Computed values

- Cs3AgF6 (P-1), at 4 GPa: PET-OMat-S (machine-learned potential) (remark: without LO-TO splitting) top optical phonon 555 cm⁻¹
- In4AlGaP4Sb2 (P1): r²SCAN (remark: without LO-TO splitting) top optical phonon 411 cm⁻¹
- RhGeO4 (Cmmm), -1% uniaxial strain along [010]: HSE (remark: without LO-TO splitting) top optical phonon 860 cm⁻¹
- IrN2 (P21/c), +1.2% uniaxial strain along [010]: GGA-PBEsol (remark: without LO-TO splitting) top optical phonon 877 cm⁻¹